rev-vdW-DF2 run on reaction Ru(acac)2(CO)2* + O* → Ru(acac)2(CO)* + CO2* on Ru(0001), acac: acetylacetonate (remark: this method puts whole depositions too far uphill) finished: reaction energy E_rxn, non-interacting separate adsorbates = -0.02 eV
r²SCAN+rVV10//rev-vdW-DF2 run on CpH(ads) → Cp(ads) + H(ads) on Al-terminated Al3Ti(110) (remark: not checked against measurements) finished: reaction energy E_rxn, non-interacting separate adsorbates = -0.15 eV
ωB97M-V//r²SCAN+rVV10 run on hydroxylated (-111) surface of monoclinic ZrO2, bearing 4.5 bridging OH groups per square nanometre, reaction O-Zr(NMe2)3* + O3 → O-Zr(NMe2)2(NMeCH2-OOOH)* (oxidant's insertion; following O-H* + Zr(NMe2)4 → O-Zr(NMe2)3* + HNMe2; the grafted Zr is bonded to two O of the surface), 1.33 nm² cell (remark: not checked against measurements) finished: energy of the product relative to the separated reactants = -2.47 eV, ΔE_rxn from the separated reactants to the product, at the most favourable site found = -2.85 eV
r²SCAN+rVV10 run on Rh(111) with 1.0 F per nm² on its terrace, etch step *RhF2 + *F → RhF3(g) (the Rh is an adatom, and takes F from the terrace), 0.99 nm² cell (remark: not checked against measurements; a structure isn't fully relaxed; r2SCAN+rVV10's magnetism here may be an artefact; the open-shell product is less sure) finished: ΔE_r for forming the separated products = 4.10 eV, E_des(product) = 3.73 eV, product desorption energy, starting from its lowest-energy adsorption mode found = 3.95 eV
RPBE//r²SCAN+rVV10 run on bare cobalt(0001), reaction MoO2Cl2 → MoO2Cl* + Cl*, 0.84 nm² cell (remark: not checked against measurements) finished: annealed-surface reaction energy, separated reactants to adsorbed products = -0.98 eV
RPBE//rev-vdW-DF2 run on reaction Al(EtCp)(CH3)* → Al(CH3)* + (EtCp)* on Al/Ir-terminated IrAl(110) (remark: this method puts whole depositions too far uphill) finished: reaction energy E_rxn, non-interacting separate adsorbates = -0.14 eV
optB88-vdW//rev-vdW-DF2 run on the reaction Al(CH3)2ClI* + TiI3* → Ti(CH3)I3* + Al(CH3)ClI* on Al-terminated γ-TiAl(110) (remark: this method puts whole depositions too far uphill) finished: reaction energy E_rxn, non-interacting separate adsorbates = -0.28 eV
RPBE//r²SCAN+rVV10 run on stepped silicon (001)-(2×1) surface, rebonded SB edge structure, all other surface sites capped by H, reaction BH3(g) → BH2* + H* (dissociative adsorption) at two neighbouring rebonded atoms at a step's foot (bare Si and bare Si), 4.73 nm² cell (remark: not checked against measurements) finished: energy of the product relative to the separated reactants = -2.00 eV